Crystal & Space group & Case & Theory & Remark & Result \\
\hline
tetragonal NbCo$_4$Ti$_5$ & P4/mmm & at p = 9 GPa & DFT (PBEsol) & - & D(E) averaged from about 0.2 eV below to about 0.2 eV above E$_F$ 1.047 states/eV per atom; maximum local spin moment 0.000 μ_B; spin polarisation near the Fermi level 4.07 % \\
tetragonal Nb$_3$Au$_2$ & I4/mmm & [001] axis strained uniaxially by +3% & vdW-DF2 & - & D(E) averaged from about 0.2 eV below to about 0.2 eV above E$_F$ 0.755 states/eV per atom \\
rhombohedral YCuO$_3$ & R$\bar{3}$c & -0.8% (0001) biaxial strain & hybrid DFT (HSE06) & - & D(E) averaged from about 0.2 eV below to about 0.2 eV above E$_F$ 0.153 states/eV per atom; strain energy 1.490 meV/atom; mean in-plane normal stress in the tension-positive convention -2.898 GPa \\
orthorhombic NbW$_5$Mo & Fmm2 & +2.25% (001) biaxial strain & hybrid DFT (HSE06) & - & D(E) averaged from about 0.2 eV below to about 0.2 eV above E$_F$ 0.336 states/eV per atom; strain energy 24.26 meV/atom; mean in-plane normal stress in the tension-positive convention 10.23 GPa \\
hexagonal Mg$_4$Pt$_2$GaPb & P$\bar{6}$m2 & - & hybrid DFT (HSE06) & - & D(E) averaged from about 0.2 eV below to about 0.2 eV above E$_F$ 0.163 states/eV per atom \\
monoclinic AsS & C2/m & - & r²SCAN+D3(BJ) & - & D(E) averaged from about 0.2 eV below to about 0.2 eV above E$_F$ 0.060 states/eV per atom \\
tetragonal Pd$_5$SnPb & P4/mmm & [001] axis strained uniaxially by -0.5% & DFT (r2SCAN) & - & D(E) averaged from about 0.2 eV below to about 0.2 eV above E$_F$ 0.248 states/eV per atom; strain energy 0.115 meV/atom; stress along the uniaxial loading direction (positive for tension) -0.411 GPa \\
CsLaPb2O6 & P4/mmm & - & rSCAN & - & D(E) averaged from about 0.2 eV below to about 0.2 eV above E$_F$ 0.214 states/eV per atom \\
cubic Sn$_2$MnReO$_6$ & Fm$\bar{3}$m & at the lattice parameters of Pb$_2$MnReO$_6$ & DFT (r2SCAN) & doubtful & D(E) averaged from about 0.2 eV below to about 0.2 eV above E$_F$ 0.437 states/eV per atom; spin polarisation near the Fermi level -35.84 %; maximum local spin moment 4.300 μ_B \\
monoclinic ScTaCoSi$_2$ & C2/m & at p = 8 GPa & BEEF-vdW & - & D(E) averaged from about 0.2 eV below to about 0.2 eV above E$_F$ 0.655 states/eV per atom \\
orthorhombic La$_4$Pd$_3$Li & Pmm2 & at the lattice parameters of La$_4$Au$_3$Li & DFT (r2SCAN) & - & D(E) averaged from about 0.2 eV below to about 0.2 eV above E$_F$ 0.877 states/eV per atom \\
rhombohedral PtAgF$_6$ & R$\bar{3}$ & at p = 12 GPa & DFT (PBEsol) & - & D(E) averaged from about 0.2 eV below to about 0.2 eV above E$_F$ 0.848 states/eV per atom \\